Calculated properties

When the V_SiH_2 complex near the SiO2/Si0.75Ge0.25(001) interface with the Si0.75Ge0.25 strained to Si (0.9 Å into the Si0.75Ge0.25 from interface 1) is calculated with r²SCAN (remark: one site in one model; the defect moves or rebonds away from this site; includes a wider rearrangement of the stack; not checked against measurements), the binding energy (positive if bound) relative to 2 separate atoms of interstitial H 8.3 Å into the Si0.75Ge0.25 (Fermi level at the VBM of Si0.75Ge0.25) is 3.54 eV, the binding energy (positive if bound) relative to 2 separate atoms of interstitial H 8.3 Å into the Si0.75Ge0.25 (Fermi level at mid-gap of Si0.75Ge0.25) is 3.96 eV and the binding energy (positive if bound) relative to 2 separate atoms of interstitial H 8.3 Å into the Si0.75Ge0.25 (Fermi level at the CBM of Si0.75Ge0.25) is 3.27 eV.